| compound | space group | theory | elastic Debye temperature θD [K] |
|---|---|---|---|
| RhCu2 | Cmcm | DFT-PBEsol | 353.0 |
| PtAg3 | I4/mmm | DFT-PBEsol | 240.0 |
| Zr3SiP | Cmcm | hybrid DFT (HSE06) | 383.4 |
| TaPt2Ni | Pmmn | DFT (r2SCAN) | 322.3 |